Crystal & Case & Theory & Remark & Result \\
\hline
a-Ca₀.₅Si₀.₅O₀.₆₂₉N₀.₅₈₁ & - & DFT-r2SCAN & a learned potential made the glass & static k value 11.778 \\
a-Al₀.₇₅Sr₀.₁₅La₀.₁O₀.₇₇₃N₀.₄₃₅ & - & r2SCAN+rVV10 & a learned potential made the glass; this method failed its lab check; its conductivities tend to be low & 100 K thermal conductivity by the Allen-Feldman (AF) method 0.395 W m⁻¹ K⁻¹; 150 K thermal conductivity by the Allen-Feldman (AF) method 0.601 W m⁻¹ K⁻¹; 200 K thermal conductivity by the Allen-Feldman (AF) method 0.755 W m⁻¹ K⁻¹; 250 K thermal conductivity by the Allen-Feldman (AF) method 0.867 W m⁻¹ K⁻¹; 400 K thermal conductivity by the Allen-Feldman (AF) method 1.05 W m⁻¹ K⁻¹; 500 K thermal conductivity by the Allen-Feldman (AF) method 1.11 W m⁻¹ K⁻¹ \\
a-Ta₂₈.₅₇O₇₁.₄₃ & In incorporated on the Ta site (In_Ta), mean across sites & DFT-r2SCAN & the same calculation in HSE06 failed its lab check; a learned potential made the glass & (-1/0) defect level above the top of the valence band 1.44 eV; (-2/-1) defect level above the top of the valence band 0.71 eV; (-3/-2) defect level above the top of the valence band 3.91 eV; (-4/-3) defect level above the top of the valence band 3.23 eV; (-2/0) defect level above the top of the valence band 1.07 eV; (-4/-2) defect level above the top of the valence band 3.57 eV \\
amorphous Zr₆₉W₁₉B₇P₅ alloy & - & DFT-r2SCAN & a learned potential made the glass & harmonic vibrational heat capacity per unit mass at 100 K 0.165 kJ/(kg K); harmonic vibrational heat capacity per unit mass at 150 K 0.199 kJ/(kg K); harmonic vibrational heat capacity per unit mass at 200 K 0.217 kJ/(kg K); harmonic vibrational heat capacity per unit mass at 250 K 0.226 kJ/(kg K); harmonic vibrational heat capacity per unit mass at room temperature 0.232 kJ/(kg K); harmonic vibrational heat capacity per unit mass at 400 K 0.239 kJ/(kg K) \\